{"formula": "cation-deficient rocksalt Zn0.67Mg0.33O with 8.33% La and 4.17% compensating vacancies on the cation sublattice", "case": "stress-free, Zn26Mg16La4O48 SQS supercell, one configuration", "xc": "r2SCAN+rVV10", "ECN of O": 5.1, "average bond distance of O to its bonded neighbors [Å]": 2.118}
{"formula": "HfO2 in the orthorhombic Pbcn structure with 3.12% Mg and 3.12% Mo substitution on the cation sublattice", "case": "stress-free, Hf30MgMoO64 SQS supercell, one configuration", "xc": "r2SCAN+rVV10", "ECN of O": 2.9, "average bond distance of O to its bonded neighbors [Å]": 2.068}